Calculated properties

C10H8N4O14SYb2 in C2/c, monoclinic / r²SCAN+rVV10 / hole effective mass along [001]: 2.2 mₑ / hole effective mass along the b axis: 7.0 mₑ / effective hole mass mh along the reciprocal axis a*: 39 mₑ